Calculated properties

Calculations on Ag₂MgSiS₄ (Pc) with r²SCAN+rVV10 yield a mean atomic volume of 21 Å3/atom.

With HSEsol, we obtain for CuZn₂GaTe₄ (I4̄2m) a calculated energy band gap of 1.7 eV.